Relaxed structures from a DFT study of Ni substituting for Al at the coincidence interface of RuAl(110) with O-terminated α-quartz SiO2(0001)

They can include metastable forms and reference structures, such as a clean host or a free molecule. Learned potentials proposed many of the starting structures, and made any amorphous part.

A periodic cell (Al65NiO72Ru66Si30, net moment 1.8 μB), relaxed in r2SCAN with the first 38 atoms held:
234
Lattice="0 8.4365 0 -14.9137 0 0 -0.4803 -0.4658 24.4985" pbc="T T T"
Si -7.204 1.386 21.048
Si -12.244 1.448 21.085
Si -4.684 5.603 21.059
Si -9.737 5.685 21.062
Si -2.287 1.564 21.209
Si -14.626 5.866 21.15
O -5.94 1.934 21.897
O -3.353 5.96 21.913
O -13.342 0.714 22.037
O -10.944 1.733 22.004
O -10.786 4.905 22.041
O -5.75 5.009 22.131
O -13.321 6.007 22.081
O -8.534 6.11 22.073
O -8.107 0.61 22.187
O -1.005 1.626 22.215
O -3.445 1.168 22.319
O -0.766 5.387 22.341
Al -2.356 5.418 23.339
Al -5.171 1.172 23.378
Al -14.395 1.254 23.397
Ru -10.044 3.383 23.498
Ru -6.549 3.363 23.513
Al -11.093 0.989 23.643
Al -8.234 5.227 23.639
Al -11.251 5.661 23.627
Ru -9.485 7.542 23.556
Ru -12.856 7.611 23.581
Ru -3.693 7.573 23.608
Al -8.305 1.555 23.715
Ru -0.801 3.388 23.709
Al -14.129 5.356 23.68
Ru -6.838 7.683 23.672
Al -2.236 1.227 23.808
Ru -3.743 3.349 23.796
Al -5.337 5.646 23.759
Ru -0.823 7.485 23.801
Ru -12.723 3.238 23.884
Ru -6.237 1.704 1.103
Ru -12.238 1.811 1.056
Ru -9.241 5.948 1.142
Ru -3.235 5.898 1.108
Ru -0.333 6 1.147
Ru -9.254 1.715 1.186
Ru -3.333 1.75 1.185
Ru -0.239 1.689 1.196
Al -7.761 3.833 1.166
Al -4.839 3.855 1.245
Ru -12.208 5.896 1.169
Ru -6.296 5.954 1.181
Al -10.731 8.04 1.16
Al -4.752 8.043 1.202
Al -1.73 3.808 1.299
Al -13.824 3.878 1.334
Al -10.615 3.855 1.321
Al -13.64 8.048 1.262
Al -7.774 8.053 1.262
Al -1.853 8.093 1.277
Al -13.669 1.708 3.324
Al -10.736 1.721 3.326
Al -7.725 1.697 3.297
Al -4.802 1.72 3.308
Al -1.774 1.705 3.299
Ru -12.21 3.824 3.341
Ru -6.278 3.832 3.293
Ru -3.279 3.813 3.31
Al -13.704 5.935 3.325
Al -10.703 5.921 3.327
Al -7.785 5.947 3.306
Al -4.74 5.925 3.264
Al -1.776 5.934 3.304
Ru -12.187 8.032 3.313
Ru -9.249 8.048 3.319
Ru -6.247 8.032 3.325
Ru -3.291 8.044 3.312
Ru -0.276 8.038 3.31
Ru -9.204 3.806 3.354
Ru -0.286 3.816 3.379
Ru -6.247 1.703 5.441
Ru -3.276 1.704 5.396
Ru -0.256 1.698 5.421
Al -10.746 3.803 5.439
Al -7.698 3.813 5.43
Al -4.772 3.814 5.389
Al -1.79 3.805 5.424
Ru -6.252 5.928 5.377
Ru -3.25 5.926 5.385
Ru -0.282 5.92 5.433
Al -13.718 8.016 5.409
Al -10.676 8.032 5.433
Al -7.758 8.033 5.444
Al -4.742 8.034 5.429
Al -1.769 8.038 5.404
Ru -12.211 1.674 5.479
Ru -9.219 1.715 5.471
Al -13.649 3.817 5.461
Ru -12.186 5.933 5.481
Ru -9.223 5.901 5.484
Al -1.78 1.697 7.437
Al -4.739 5.921 7.388
Al -7.7 1.663 7.549
Ru -3.296 3.799 7.482
Ru -0.269 3.796 7.506
Al -13.725 5.875 7.514
Al -7.672 5.946 7.519
Al -1.771 5.921 7.54
Ru -6.206 8.029 7.53
Ru -3.211 8.027 7.528
Al -13.692 1.722 7.576
Al -10.742 1.681 7.555
Al -4.713 1.687 7.555
Ru -9.196 3.801 7.567
Ru -6.271 3.802 7.582
Al -10.696 5.903 7.603
Ru -12.242 8.001 7.558
Ru -0.243 8.026 7.589
Ru -12.122 3.791 7.717
Ru -9.284 8.009 7.683
Al -1.809 3.928 9.435
Ru -9.232 1.648 9.625
Al -4.631 3.688 9.643
Al -13.902 3.777 9.626
Ru -6.024 5.851 9.595
Ru -3.415 5.92 9.615
Al -7.469 8.029 9.65
Al -4.672 8.11 9.622
Ru -6.176 1.72 9.708
Ru -0.392 1.676 9.673
Ru -7.799 3.854 9.71
Ru -12.305 5.836 9.684
Ru -9.059 6.022 9.723
Al -1.77 7.916 9.67
Ru -13.587 8.041 9.679
Ru -3.055 1.693 9.777
Ru -10.364 3.88 9.831
Ru -0.243 5.92 9.76
Ru -10.97 8.057 9.783
Ru -12.237 1.779 9.906
Ru -12.191 3.664 11.497
Ni -6.178 3.669 11.541
Ru -9.182 7.956 11.486
Al -7.771 1.838 11.588
Al -1.937 5.686 11.633
Al -10.799 5.995 11.632
Al -4.633 1.538 11.742
Al -1.474 2.616 11.743
Al -7.336 5.973 11.739
Al -14.046 1.142 11.774
Al -13.58 6.355 11.943
Al -10.437 1.891 11.971
O -2.269 4.065 12.605
O -4.664 2.971 12.824
O -14.468 8.044 12.768
O -4.793 0.219 12.86
O -14.908 2.43 12.943
O -8.9 2.591 12.876
O -7.281 4.634 12.94
O -13.529 4.718 12.869
O -11.932 6.74 12.934
O -7.079 7.26 12.889
O -1.832 6.713 13.018
O -10.394 0.493 13.106
Si -3.533 3.743 13.656
Si -5.981 8.07 13.747
Si -8.331 3.794 13.828
Si -0.856 7.708 13.767
Si -14.086 3.557 13.858
Si -11.247 7.845 13.939
O -1.686 0.567 14.291
O -9.577 4.703 14.345
O -4.202 5.036 14.314
O -6.88 0.843 14.377
O -12.414 0.207 14.716
O -12.937 2.782 14.718
O -2.868 2.829 14.805
O -15.051 4.342 14.886
O -10.288 7.11 15.018
O -5.34 7.257 15.013
O -7.592 3.2 15.136
O -15.102 7.021 15.066
Si -2.23 1.522 15.486
Si -12.418 1.536 15.634
Si -9.714 5.724 15.612
Si -4.65 5.926 15.588
Si -7.166 1.735 15.676
Si -14.76 5.646 15.809
O -10.931 1.795 16.215
O -13.21 5.713 16.24
O -8.266 5.914 16.291
O -3.353 0.868 16.447
O -0.977 1.936 16.415
O -3.291 6.176 16.447
O -8.38 1.127 16.554
O -5.828 1.845 16.564
O -5.723 5.193 16.566
O -10.726 5.132 16.729
O -13.407 1.242 16.866
O -0.771 5.499 17.105
Si -9.796 1.346 17.295
Si -7.134 5.403 17.337
Si -4.631 1.165 17.396
Si -12.159 5.405 17.425
Si -14.857 1.42 17.535
Si -2.299 5.615 17.587
O -5.073 -0.248 18.027
O -10.169 -0.054 18.021
O -0.455 0.016 18.15
O -7.555 4.014 18.061
O -2.72 4.136 18.063
O -12.65 4.089 18.226
O -9.679 2.513 18.407
O -7.012 6.527 18.497
O -12.088 6.652 18.452
O -4.285 2.155 18.63
O -14.731 2.51 18.721
O -2.27 6.628 18.849
Si -8.615 3.466 19.163
Si -6.046 7.615 19.183
Si -11.121 7.74 19.165
Si -3.543 3.433 19.25
Si -13.666 3.546 19.36
Si -1.268 7.776 19.369
O -6.897 0.38 19.827
O -11.991 0.499 19.802
O -9.36 4.724 19.826
O -4.548 4.516 19.87
O -14.514 4.756 20.001
O -2.192 0.431 20.095
O -7.919 2.655 20.362
O -10.305 7.034 20.363
O -5.187 6.97 20.376
O -12.836 2.849 20.544
O -2.572 2.962 20.471
O -15.133 7.224 20.464

A periodic cell (Al65NiO72Ru66Si30, net moment 1.6 μB), relaxed in r2SCAN with the first 38 atoms held:
234
Lattice="0 8.4365 0 -14.9137 0 0 -0.4803 -0.4658 24.4985" pbc="T T T"
Si -7.204 1.386 21.048
Si -12.244 1.448 21.085
Si -4.684 5.603 21.059
Si -9.737 5.685 21.062
Si -2.287 1.564 21.209
Si -14.626 5.866 21.15
O -5.94 1.934 21.897
O -3.353 5.96 21.913
O -13.342 0.714 22.037
O -10.944 1.733 22.004
O -10.786 4.905 22.041
O -5.75 5.009 22.131
O -13.321 6.007 22.081
O -8.534 6.11 22.073
O -8.107 0.61 22.187
O -1.005 1.626 22.215
O -3.445 1.168 22.319
O -0.766 5.387 22.341
Al -2.356 5.418 23.339
Al -5.171 1.172 23.378
Al -14.395 1.254 23.397
Ru -10.044 3.383 23.498
Ru -6.549 3.363 23.513
Al -11.093 0.989 23.643
Al -8.234 5.227 23.639
Al -11.251 5.661 23.627
Ru -9.485 7.542 23.556
Ru -12.856 7.611 23.581
Ru -3.693 7.573 23.608
Al -8.305 1.555 23.715
Ru -0.801 3.388 23.709
Al -14.129 5.356 23.68
Ru -6.838 7.683 23.672
Al -2.236 1.227 23.808
Ru -3.743 3.349 23.796
Al -5.337 5.646 23.759
Ru -0.823 7.485 23.801
Ru -12.723 3.238 23.884
Ru -6.243 1.714 1.102
Ru -12.248 1.819 1.055
Ru -3.242 5.907 1.109
Ru -9.247 5.957 1.141
Ru -0.345 6.008 1.146
Ru -9.263 1.724 1.184
Ru -0.248 1.698 1.197
Ru -3.343 1.762 1.181
Al -7.77 3.841 1.165
Al -4.85 3.868 1.247
Ru -12.218 5.904 1.168
Ru -6.305 5.964 1.18
Al -10.742 8.047 1.157
Al -4.762 8.051 1.2
Al -1.74 3.817 1.297
Al -13.835 3.888 1.336
Al -10.624 3.866 1.321
Al -13.648 8.057 1.258
Al -7.783 8.065 1.26
Al -1.866 8.104 1.275
Al -13.69 1.726 3.324
Al -10.76 1.739 3.319
Al -7.739 1.714 3.29
Al -4.822 1.742 3.305
Al -1.793 1.723 3.295
Ru -12.231 3.842 3.34
Ru -3.294 3.832 3.309
Ru -6.299 3.855 3.293
Al -10.724 5.937 3.321
Al -4.755 5.943 3.269
Al -13.728 5.952 3.319
Al -7.796 5.965 3.31
Al -1.805 5.955 3.31
Ru -12.207 8.048 3.307
Ru -6.264 8.049 3.321
Ru -9.27 8.064 3.312
Ru -3.312 8.065 3.309
Ru -0.294 8.055 3.299
Ru -9.22 3.824 3.353
Ru -0.31 3.836 3.381
Ru -6.276 1.734 5.429
Ru -3.3 1.733 5.389
Ru -0.288 1.729 5.42
Al -10.777 3.828 5.435
Al -7.722 3.841 5.437
Al -4.793 3.846 5.385
Al -1.83 3.838 5.435
Ru -0.316 5.943 5.431
Ru -6.263 5.957 5.392
Ru -3.283 5.958 5.405
Al -13.752 8.044 5.394
Al -10.706 8.054 5.424
Al -7.792 8.059 5.421
Al -4.773 8.066 5.427
Al -1.784 8.066 5.38
Ru -12.24 1.695 5.475
Ru -9.25 1.746 5.46
Al -13.68 3.838 5.46
Ru -9.257 5.919 5.47
Ru -12.225 5.959 5.472
Al -1.814 1.748 7.445
Al -10.778 1.715 7.537
Al -7.75 1.703 7.539
Al -4.743 1.739 7.53
Ru -0.312 3.828 7.512
Ru -3.355 3.857 7.508
Al -13.77 5.908 7.508
Al -7.719 5.978 7.475
Al -4.763 5.979 7.462
Ru -6.276 8.083 7.512
Ru -3.214 8.066 7.492
Al -13.732 1.749 7.567
Ru -9.221 3.827 7.602
Ru -6.291 3.832 7.588
Al -10.742 5.929 7.566
Al -1.799 5.952 7.563
Ru -12.275 8.033 7.561
Ru -0.274 8.057 7.571
Ru -12.167 3.823 7.709
Ru -9.323 8.043 7.662
Al -4.705 8.198 9.426
Al -1.859 3.964 9.452
Ru -9.305 1.64 9.627
Al -13.954 3.781 9.63
Ru -9.146 6.041 9.64
Ru -6.213 5.953 9.594
Ru -0.42 1.693 9.67
Ru -6.22 1.794 9.717
Al -4.744 3.832 9.691
Ru -7.832 3.887 9.693
Ru -12.344 5.79 9.676
Ru -13.632 8.009 9.684
Al -1.788 7.98 9.671
Al -7.549 8.095 9.684
Ru -3.127 1.777 9.755
Ru -10.416 3.891 9.846
Ru -0.279 5.935 9.786
Ru -3.397 6.017 9.761
Ru -11.033 8.009 9.752
Ru -12.286 1.774 9.867
Ru -9.31 7.924 11.44
Al -7.798 1.826 11.535
Ru -12.218 3.612 11.472
Ni -10.755 5.809 11.562
Al -4.878 6.731 11.603
Al -4.661 1.572 11.705
Al -1.459 2.604 11.732
Al -1.965 5.661 11.723
Al -7.599 5.956 11.746
Al -14.077 1.085 11.766
Al -10.483 1.85 11.973
Al -13.513 6.309 11.971
O -4.643 -0.028 12.652
O -2.254 3.989 12.659
O -14.471 8.024 12.807
O -8.91 2.41 12.89
O -13.509 4.633 12.852
O -7.667 4.625 12.852
O -11.982 6.673 12.919
O -6.287 6.71 12.867
O -10.438 0.388 13.048
O -14.904 2.38 12.953
O -4.531 2.667 13.06
O -1.802 6.649 13.135
Si -3.468 3.617 13.751
Si -8.418 3.657 13.834
Si -0.82 7.677 13.836
Si -5.714 7.913 13.806
Si -14.051 3.484 13.866
Si -11.237 7.708 13.908
O -1.677 0.533 14.341
O -6.803 0.56 14.293
O -4.179 4.957 14.312
O -9.666 4.368 14.587
O -12.914 2.666 14.708
O -12.325 0.085 14.789
O -14.969 4.314 14.905
O -10.202 6.939 14.901
O -2.725 2.878 14.981
O -7.43 3.024 14.961
O -15.044 7.001 15.135
O -4.976 7.309 15.103
Si -12.332 1.457 15.637
Si -2.109 1.513 15.562
Si -7.075 1.575 15.56
Si -9.676 5.603 15.642
Si -4.481 5.856 15.627
Si -14.659 5.609 15.831
O -10.829 1.763 16.156
O -13.095 5.671 16.216
O -8.174 5.831 16.207
O -5.718 1.686 16.417
O -0.79 1.884 16.401
O -3.102 6.041 16.437
O -8.301 1.036 16.467
O -3.197 0.862 16.567
O -5.627 5.22 16.58
O -13.254 1.202 16.935
O -10.626 5.203 16.886
Si -9.702 1.317 17.242
O -0.608 5.43 17.172
Si -7.065 5.411 17.317
Si -4.557 1.141 17.396
Si -12.108 5.434 17.472
Si -14.72 1.385 17.566
Si -2.143 5.545 17.631
O -10.117 -0.049 18.016
O -4.992 -0.248 18.077
O -7.468 4.043 18.085
O -2.601 4.089 18.124
O -0.361 -0.001 18.18
O -9.557 2.512 18.32
O -12.599 4.127 18.283
O -6.992 6.581 18.433
O -12.112 6.715 18.457
O -4.34 2.219 18.585
O -14.655 2.496 18.733
O -2.188 6.614 18.843
Si -8.565 3.482 19.15
Si -6.028 7.63 19.184
Si -11.096 7.768 19.155
Si -3.541 3.44 19.253
Si -13.635 3.562 19.385
Si -1.224 7.788 19.378
O -6.89 0.395 19.812
O -11.957 0.537 19.788
O -4.532 4.554 19.837
O -9.345 4.718 19.823
O -14.523 4.759 19.999
O -2.172 0.452 20.066
O -10.299 7.032 20.35
O -7.911 2.661 20.365
O -5.216 6.969 20.396
O -2.615 2.96 20.498
O -15.122 7.244 20.504
O -12.828 2.869 20.585

A periodic cell (Al65NiO72Ru66Si30, net moment 0.6 μB), relaxed in r2SCAN with the first 38 atoms held:
234
Lattice="0 8.4365 0 -14.9137 0 0 -0.4803 -0.4658 24.4985" pbc="T T T"
Si -7.204 1.386 21.048
Si -12.244 1.448 21.085
Si -4.684 5.603 21.059
Si -9.737 5.685 21.062
Si -2.287 1.564 21.209
Si -14.626 5.866 21.15
O -5.94 1.934 21.897
O -3.353 5.96 21.913
O -13.342 0.714 22.037
O -10.944 1.733 22.004
O -10.786 4.905 22.041
O -5.75 5.009 22.131
O -13.321 6.007 22.081
O -8.534 6.11 22.073
O -8.107 0.61 22.187
O -1.005 1.626 22.215
O -3.445 1.168 22.319
O -0.766 5.387 22.341
Al -2.356 5.418 23.339
Al -5.171 1.172 23.378
Al -14.395 1.254 23.397
Ru -10.044 3.383 23.498
Ru -6.549 3.363 23.513
Al -11.093 0.989 23.643
Al -8.234 5.227 23.639
Al -11.251 5.661 23.627
Ru -9.485 7.542 23.556
Ru -12.856 7.611 23.581
Ru -3.693 7.573 23.608
Al -8.305 1.555 23.715
Ru -0.801 3.388 23.709
Al -14.129 5.356 23.68
Ru -6.838 7.683 23.672
Al -2.236 1.227 23.808
Ru -3.743 3.349 23.796
Al -5.337 5.646 23.759
Ru -0.823 7.485 23.801
Ru -12.723 3.238 23.884
Ru -6.241 1.715 1.102
Ru -12.247 1.822 1.053
Ru -3.24 5.907 1.11
Ru -9.245 5.957 1.141
Ru -0.345 6.008 1.147
Ru -9.261 1.725 1.183
Ru -0.248 1.701 1.197
Ru -3.34 1.762 1.183
Al -7.765 3.842 1.168
Al -4.847 3.868 1.249
Ru -12.217 5.904 1.167
Ru -6.302 5.965 1.18
Al -10.741 8.048 1.157
Al -4.758 8.052 1.202
Al -1.74 3.817 1.299
Al -13.836 3.889 1.338
Al -10.622 3.867 1.322
Al -13.649 8.058 1.257
Al -7.78 8.065 1.26
Al -1.864 8.105 1.278
Al -13.688 1.726 3.319
Al -10.756 1.739 3.314
Al -7.734 1.716 3.288
Al -4.815 1.742 3.305
Al -1.792 1.721 3.297
Ru -12.23 3.841 3.339
Ru -3.291 3.834 3.313
Ru -6.29 3.856 3.3
Al -10.724 5.937 3.32
Al -4.752 5.944 3.274
Al -13.724 5.951 3.322
Al -7.788 5.966 3.311
Al -1.803 5.957 3.313
Ru -12.206 8.049 3.305
Ru -9.266 8.064 3.309
Ru -6.26 8.051 3.322
Ru -3.307 8.064 3.315
Ru -0.29 8.053 3.306
Ru -9.215 3.825 3.354
Ru -0.31 3.837 3.385
Ru -6.269 1.737 5.428
Ru -3.295 1.741 5.395
Ru -0.28 1.741 5.418
Al -10.777 3.832 5.433
Al -7.71 3.845 5.439
Al -4.776 3.849 5.406
Al -1.835 3.837 5.446
Ru -0.315 5.934 5.442
Ru -6.256 5.957 5.4
Ru -3.274 5.952 5.417
Al -13.753 8.043 5.394
Al -10.702 8.056 5.415
Al -7.788 8.062 5.416
Al -4.766 8.066 5.427
Al -1.78 8.068 5.384
Ru -12.237 1.696 5.466
Ru -9.246 1.751 5.453
Al -13.671 3.842 5.466
Ru -9.251 5.923 5.464
Ru -12.223 5.961 5.473
Al -1.797 1.734 7.437
Al -10.781 1.717 7.532
Al -7.74 1.71 7.531
Al -4.739 1.746 7.519
Ru -0.333 3.83 7.522
Al -13.763 5.898 7.516
Al -7.723 5.984 7.484
Al -4.751 5.97 7.464
Ru -12.276 8.029 7.546
Ru -6.274 8.084 7.505
Ru -3.215 8.069 7.495
Al -13.725 1.756 7.551
Ru -9.207 3.829 7.585
Ru -6.268 3.839 7.595
Ru -3.294 3.85 7.592
Al -10.74 5.926 7.563
Al -1.799 5.944 7.583
Ru -9.325 8.057 7.648
Ru -0.269 8.054 7.579
Ru -12.162 3.817 7.713
Al -4.706 8.207 9.421
Ru -9.3 1.661 9.607
Ru -0.408 1.698 9.624
Al -13.99 3.814 9.634
Ni -1.775 3.986 9.623
Ru -9.153 6.035 9.62
Ru -6.207 5.957 9.595
Ru -6.207 1.803 9.71
Ru -3.128 1.809 9.698
Ru -7.818 3.892 9.682
Al -4.707 3.851 9.714
Ru -12.341 5.833 9.68
Ru -3.382 6.035 9.731
Ru -13.623 8.048 9.668
Al -1.806 8.026 9.684
Ru -11.014 8.051 9.73
Al -7.549 8.103 9.666
Ru -10.39 3.883 9.837
Ru -0.291 5.99 9.758
Ru -12.281 1.792 9.87
Al -7.799 1.871 11.516
Ru -12.226 3.641 11.473
Ru -9.276 7.906 11.468
Al -1.484 2.726 11.62
Al -10.814 5.943 11.623
Al -4.867 6.738 11.591
Al -4.64 1.57 11.684
Al -1.981 5.626 11.688
Al -14.132 1.123 11.753
Al -7.585 5.959 11.752
Al -13.593 6.331 11.938
Al -10.486 1.844 11.959
O -4.632 -0.028 12.64
O -2.281 4.008 12.68
O -7.616 4.589 12.822
O -14.481 8.023 12.78
O -14.932 2.41 12.917
O -8.912 2.416 12.886
O -13.565 4.676 12.85
O -11.971 6.669 12.935
O -6.277 6.714 12.867
O -4.538 2.661 13.043
O -10.45 0.409 13.072
O -1.805 6.643 13.091
Si -14.084 3.499 13.846
Si -3.486 3.608 13.757
Si -8.401 3.663 13.82
Si -0.836 7.667 13.813
Si -5.703 7.921 13.798
Si -11.247 7.742 13.938
O -1.685 0.517 14.34
O -6.793 0.568 14.287
O -4.207 4.941 14.325
O -9.647 4.421 14.539
O -12.93 2.682 14.679
O -12.364 0.101 14.79
O -14.991 4.299 14.917
O -10.23 6.964 14.938
O -2.751 2.86 14.984
O -7.443 3.03 14.97
O -15.048 6.985 15.102
O -4.97 7.314 15.097
Si -12.353 1.484 15.627
Si -2.124 1.498 15.556
Si -7.081 1.576 15.557
Si -9.681 5.615 15.642
Si -4.49 5.857 15.628
Si -14.669 5.605 15.823
O -10.843 1.772 16.142
O -13.103 5.669 16.207
O -8.184 5.842 16.217
O -5.732 1.686 16.425
O -0.81 1.879 16.401
O -3.108 6.039 16.435
O -8.317 1.033 16.45
O -3.21 0.845 16.562
O -5.637 5.235 16.588
O -13.267 1.236 16.93
O -10.637 5.175 16.867
Si -9.715 1.321 17.23
O -0.612 5.446 17.17
Si -7.074 5.417 17.326
Si -4.564 1.137 17.395
Si -12.114 5.426 17.461
Si -14.735 1.393 17.565
Si -2.147 5.55 17.63
O -10.129 -0.045 18.005
O -5 -0.252 18.076
O -7.475 4.043 18.084
O -2.6 4.092 18.126
O -0.357 -0.001 18.179
O -9.563 2.512 18.31
O -12.611 4.122 18.274
O -7.004 6.581 18.446
O -12.105 6.708 18.445
O -4.336 2.218 18.58
O -14.673 2.5 18.736
O -2.193 6.619 18.841
Si -8.571 3.478 19.148
Si -11.098 7.766 19.15
Si -6.032 7.629 19.188
Si -3.541 3.44 19.252
Si -13.642 3.561 19.382
Si -1.224 7.789 19.376
O -6.891 0.396 19.814
O -11.96 0.53 19.79
O -4.533 4.554 19.836
O -9.35 4.714 19.823
O -14.523 4.76 19.999
O -2.17 0.454 20.065
O -10.296 7.031 20.342
O -7.916 2.657 20.361
O -5.216 6.97 20.398
O -2.617 2.959 20.498
O -15.123 7.243 20.502
O -12.829 2.866 20.578

A periodic cell (Al65NiO72Ru66Si30, net moment 0.8 μB), relaxed in r2SCAN with the first 38 atoms held:
234
Lattice="0 8.4365 0 -14.9137 0 0 -0.4803 -0.4658 24.4985" pbc="T T T"
Si -7.204 1.386 21.048
Si -12.244 1.448 21.085
Si -4.684 5.603 21.059
Si -9.737 5.685 21.062
Si -2.287 1.564 21.209
Si -14.626 5.866 21.15
O -5.94 1.934 21.897
O -3.353 5.96 21.913
O -13.342 0.714 22.037
O -10.944 1.733 22.004
O -10.786 4.905 22.041
O -5.75 5.009 22.131
O -13.321 6.007 22.081
O -8.534 6.11 22.073
O -8.107 0.61 22.187
O -1.005 1.626 22.215
O -3.445 1.168 22.319
O -0.766 5.387 22.341
Al -2.356 5.418 23.339
Al -5.171 1.172 23.378
Al -14.395 1.254 23.397
Ru -10.044 3.383 23.498
Ru -6.549 3.363 23.513
Al -11.093 0.989 23.643
Al -8.234 5.227 23.639
Al -11.251 5.661 23.627
Ru -9.485 7.542 23.556
Ru -12.856 7.611 23.581
Ru -3.693 7.573 23.608
Al -8.305 1.555 23.715
Ru -0.801 3.388 23.709
Al -14.129 5.356 23.68
Ru -6.838 7.683 23.672
Al -2.236 1.227 23.808
Ru -3.743 3.349 23.796
Al -5.337 5.646 23.759
Ru -0.823 7.485 23.801
Ru -12.723 3.238 23.884
Ru -6.241 1.715 1.102
Ru -12.247 1.82 1.054
Ru -3.242 5.91 1.11
Ru -9.246 5.957 1.14
Ru -0.342 6.009 1.145
Ru -9.261 1.724 1.183
Ru -0.248 1.7 1.197
Ru -3.342 1.761 1.182
Al -7.768 3.842 1.167
Al -4.846 3.869 1.248
Ru -12.217 5.905 1.167
Ru -6.302 5.965 1.179
Al -10.74 8.048 1.158
Al -4.76 8.052 1.2
Al -1.74 3.82 1.297
Al -13.835 3.889 1.335
Al -10.623 3.866 1.32
Al -13.65 8.058 1.259
Al -7.78 8.065 1.26
Al -1.863 8.104 1.278
Al -13.69 1.727 3.323
Al -10.756 1.739 3.317
Al -7.736 1.714 3.291
Al -4.816 1.744 3.307
Al -1.791 1.723 3.299
Ru -12.229 3.841 3.337
Ru -3.289 3.832 3.313
Ru -6.294 3.853 3.297
Al -10.723 5.938 3.319
Al -4.751 5.939 3.269
Al -13.725 5.953 3.319
Al -7.795 5.964 3.305
Al -1.799 5.955 3.307
Ru -6.258 8.049 3.322
Ru -12.206 8.05 3.307
Ru -9.266 8.064 3.311
Ru -3.31 8.065 3.311
Ru -0.294 8.056 3.306
Ru -9.218 3.823 3.352
Ru -0.307 3.837 3.382
Ru -6.267 1.722 5.436
Ru -3.297 1.728 5.399
Ru -0.284 1.732 5.423
Al -10.777 3.83 5.431
Al -7.712 3.841 5.431
Al -4.787 3.848 5.386
Al -1.823 3.838 5.436
Ru -0.309 5.945 5.432
Ru -6.264 5.966 5.389
Ru -3.272 5.964 5.402
Al -13.753 8.045 5.401
Al -10.703 8.057 5.42
Al -7.79 8.061 5.42
Al -4.761 8.063 5.436
Al -1.786 8.069 5.395
Ru -12.239 1.696 5.47
Ru -9.246 1.748 5.456
Al -13.672 3.842 5.46
Ru -9.252 5.922 5.465
Ru -12.221 5.963 5.471
Al -1.804 1.746 7.442
Al -4.753 5.967 7.434
Al -10.778 1.719 7.535
Al -7.737 1.7 7.526
Al -4.739 1.73 7.543
Ru -0.299 3.837 7.51
Ru -3.34 3.853 7.506
Al -13.76 5.912 7.517
Al -7.721 5.985 7.474
Al -1.798 5.959 7.55
Ru -6.242 8.078 7.535
Al -13.728 1.755 7.574
Ru -9.204 3.828 7.583
Ru -6.282 3.833 7.584
Al -10.738 5.929 7.563
Ru -12.276 8.037 7.55
Ru -3.247 8.068 7.551
Ru -0.285 8.064 7.588
Ru -12.154 3.819 7.705
Ru -9.316 8.056 7.654
Al -1.841 3.975 9.446
Ru -6.182 5.966 9.547
Ru -9.288 1.66 9.605
Al -13.938 3.814 9.632
Ru -9.145 6.041 9.629
Ni -4.741 8.215 9.553
Ru -0.424 1.712 9.68
Ru -6.214 1.81 9.694
Ru -3.145 1.792 9.706
Ru -7.813 3.891 9.674
Al -4.738 3.85 9.69
Ru -12.332 5.839 9.679
Ru -3.396 6.017 9.703
Ru -13.622 8.043 9.675
Ru -11.003 8.05 9.732
Al -1.829 8.003 9.687
Al -7.503 8.099 9.684
Ru -10.386 3.884 9.836
Ru -0.293 5.968 9.78
Ru -12.269 1.788 9.871
Al -7.792 1.88 11.513
Ru -12.206 3.64 11.498
Al -4.856 6.943 11.505
Ru -9.262 7.915 11.464
Al -10.814 5.946 11.624
Al -4.656 1.565 11.665
Al -1.448 2.628 11.726
Al -1.979 5.677 11.694
Al -7.551 5.942 11.727
Al -14.073 1.112 11.77
Al -13.6 6.311 11.939
Al -10.47 1.853 11.96
O -2.26 4.011 12.639
O -4.589 0.031 12.708
O -6.276 6.807 12.776
O -14.47 8.019 12.793
O -8.895 2.452 12.875
O -7.583 4.643 12.88
O -13.543 4.67 12.874
O -11.962 6.679 12.932
O -14.911 2.393 12.964
O -4.542 2.704 12.991
O -10.428 0.419 13.076
O -1.823 6.671 13.107
Si -3.485 3.63 13.719
Si -8.392 3.687 13.83
Si -0.83 7.68 13.819
Si -5.708 7.94 13.798
Si -14.069 3.506 13.875
Si -11.237 7.752 13.935
O -1.671 0.54 14.332
O -6.802 0.584 14.292
O -4.194 4.955 14.31
O -9.655 4.429 14.538
O -12.918 2.699 14.711
O -12.359 0.114 14.779
O -2.748 2.869 14.941
O -14.993 4.311 14.926
O -10.228 6.974 14.943
O -7.455 3.038 14.988
O -15.059 6.997 15.116
O -5.022 7.292 15.1
Si -2.129 1.517 15.545
Si -12.353 1.482 15.639
Si -7.091 1.582 15.566
Si -9.684 5.622 15.644
Si -4.501 5.848 15.622
Si -14.676 5.617 15.834
O -10.848 1.768 16.163
O -13.111 5.683 16.217
O -8.187 5.84 16.221
O -5.744 1.694 16.435
O -0.827 1.898 16.409
O -3.123 6.048 16.436
O -3.225 0.861 16.538
O -8.322 1.03 16.459
O -5.64 5.209 16.582
O -13.284 1.219 16.927
O -10.643 5.181 16.867
Si -9.716 1.315 17.243
O -0.625 5.455 17.177
Si -7.073 5.409 17.323
Si -4.568 1.141 17.393
Si -12.119 5.427 17.466
Si -14.749 1.393 17.565
Si -2.163 5.555 17.63
O -10.129 -0.054 18.012
O -4.996 -0.25 18.074
O -7.479 4.039 18.085
O -2.61 4.093 18.119
O -0.379 0 18.173
O -9.566 2.506 18.324
O -12.617 4.117 18.269
O -6.994 6.576 18.44
O -12.109 6.702 18.458
O -4.333 2.214 18.583
O -14.675 2.495 18.74
O -2.209 6.618 18.846
Si -8.573 3.477 19.152
Si -6.028 7.629 19.185
Si -11.101 7.762 19.156
Si -3.541 3.439 19.251
Si -13.644 3.558 19.383
Si -1.233 7.785 19.376
O -6.89 0.395 19.812
O -11.962 0.53 19.79
O -4.534 4.551 19.839
O -9.352 4.716 19.822
O -14.523 4.758 20
O -2.175 0.45 20.069
O -10.297 7.032 20.349
O -7.915 2.659 20.365
O -5.214 6.97 20.396
O -2.612 2.959 20.494
O -15.124 7.24 20.495
O -12.827 2.866 20.577
